compound; case; functional; remark; result
α-cristobalite SiO2(101) with 4.9 single silanols per nm²; "etch step (*NH)3SiF + H(g) → (*NH)2SiF• + *NH2 (H• breaking the Si-N back bond, from the N side; NH in place of three of the site's O neighbours), 1.63 nm² cell"; r2SCAN+rVV10; -; bond distance of the new N–H bond in the final state 1.01 Å
InGaZnO4 (amorphous); "In atom (bonded to 5 O; 3.88 Å from the defect) at an O vacancy (charge +2; the missing O was bonded to 2 Ga and 1 Zn; nearest metals Zn at 1.8 Å, Ga at 2.2 Å, Ga at 2.3 Å, Zn at 2.9 Å and Zn at 3.4 Å)"; r²SCAN; "not checked against measurements; a learned potential made the glass; without the cell's charged background, about 0.2 eV higher per unit of positive charge; with the core hole its sign may differ"; "initial-state In 1s binding energy relative to the average for indium in the defect-free film 0.11 eV; initial-state ΔBE(In 1s) vs. the same atom without the defect -0.19 eV"